- BCl3 (temp. 200°C): PBE-D3 oxide-surface reaction energy -0.57 eV, log10 of the oxide selectivity -3.52, base-10 logarithm of the exposure in Pa·s needed to coat the hole 1.38